Simulation summary

formula, space group, functional, ΔEf [eV/atom]
Pt4Sb, I4/m, LAK, -0.08
monoclinic Sr2GeS4, #11, AM05, -1.45
tetragonal NiAgIn4, #123, LAK, -0.07
cubic SrCaAu2, #225, DFT-PBEsol, -0.69
tetragonal ZnCuTeF, #129, DFT (LDA), -0.82
hexagonal Sc2AlN, #194, DFT (r2SCAN), -1.26
LaLuS2, R3m, DFT-PBEsol, -2.06
tetragonal Ba2TaS2Se2, #139, DFT-PBEsol, -1.67
tetragonal LaAgBi2, #129, PET-OMat-S (machine-learned potential), -0.58
trigonal ZrPt2SSe5, #156, r2SCAN+D3(BJ), -0.82
η-Ti3N2, -, DFT (r2SCAN), -1.68
tetragonal HfPt2B2, #139, RPA@r2SCAN, -0.55